[r2SCAN shifted to the HSE06 gap] RePbO4Cl (Pmn2_1): n_∞ = 2.12, electronic contribution to the dielectric constant = 4.51, refractive index at 589 nm = 2.19, double refraction at long wavelengths = 0.035, Δn at 589 nm = 0.044, ν_d = 23
[r2SCAN+rVV10] Tl12K2O7 (P-3): electron occupation of the 2p subshell per oxygen atom = 4.9, barycentre of the filled part of the O 2p band referenced to the valence band edge E_v = -2.37 eV
[r2SCAN] Ga3Ir (Imm2): mean imaginary part of the interband dielectric function from 800 to 2500 nm = 20
[r2SCAN] Co2MgSc6 (Immm): elastic modulus c11 = 92.5 GPa, elastic modulus c12 = 43.8 GPa, elastic modulus c13 = 62.9 GPa, elastic modulus c22 = 94.9 GPa, elastic modulus c23 = 53.2 GPa, elastic modulus c33 = 86.3 GPa
[r2SCAN] ordered Sr0.5Ca0.5Pd2Sn (P-6m2): Re ε_r at 633 nm wavelength = -2.5, absorptive part ε_2 of the complex permittivity for 633 nm light = 4.9
[r2SCAN] Ga3Rh4Zr (R-3m): calculated density = 10.2 g/cm³
[HSE06] Gd7Ti8O26 (P1): computed minimum direct energy gap = 2.09 eV
[r2SCAN+rVV10] Hf2CrK2Se6 (C2/m): unsigned on-site spin magnetic moment (Cr, w/ SOC) = 3.46 μ_B
[r2SCAN+rVV10] RbCaCdBr5 (C2/c): d_NN(Cd–Br) = 2.59 Å, d_NN(Ca–Br) = 2.78 Å, d_NN(Rb–Br) = 3.36 Å
[r2SCAN+rVV10] C6H12Li2O12S2 (P-1): electron band mass = 12.00 mₑ
[HSE06] TiHf2ScN4 (P2/m): computed band gap = 0.00 eV
[r2SCAN] Ba4Cu3Au (Pmm2): density of states at the Fermi level = 0.71 per eV per atom
[r2SCAN] MgHfZr2N4 (P2/m): density of states at the Fermi energy including spin-orbit interaction = 0.22 per eV per atom, E_coh with spin-orbit coupling = 6.54 eV atom⁻¹
[r2SCAN] Ni3HfSc2 (Cmmm): d_NN(Hf–Ni) = 2.62 Å, d_NN(Sc–Ni) = 2.73 Å
[r2SCAN] Sc4PSe3 (I4/mmm): optical absorption per unit volume of a small spherical particle in water between 400 and 700 nm = 17 μm²/μm³, optical absorption per unit volume of a small spherical particle in water between 700 and 1350 nm = 21 μm²/μm³
[r2SCAN] InIr4B4 (P4_2/n): mean imaginary part of the interband dielectric function from 800 to 2500 nm = 24